First-principles data

According to DFT-HSE06, tetragonal HfIr (space group P4/mmm) has a cell volume per atom of 17.3 Å^3/atom.
At the SCAN level, tetragonal AgGa$_{2}$Mo (space group P4/mmm) shows a cell volume per atom of 15.2 Å^3/atom.
At the DFT-PBEsol level, SiGe (space group Pmma) (+4.5% biaxial strain in the (010) plane) shows a cell volume per atom of 22.8 Å^3/atom.
According to DFT-r2SCAN, rhombohedral ordered BaS$_{0.5}$Se$_{0.5}$ (space group R$\bar{3}$m) has a cell volume per atom of 34.8 Å^3/atom.
At the DFT-PBEsol level, cubic CCo$_{3}$Sc (space group Pm$\bar{3}$m) shows a cell volume per atom of 10.6 Å^3/atom.
At the PET-OMat-S (machine-learned potential) level, trigonal AlN$_{3}$ScY (space group P3m1) ([0001] axis strained uniaxially by -2%) shows a cell volume per atom of 11.4 Å^3/atom.
At the DFT-PBEsol level, rhombohedral H$_{6}$Li$_{2}$MgZn (space group R3) shows a cell volume per atom of 8.7 Å^3/atom.
At the DFT (LDA) level, Co₂CeMgP₂ (space group P-3m1, trigonal) shows a cell volume per atom of 14.2 Å^3/atom.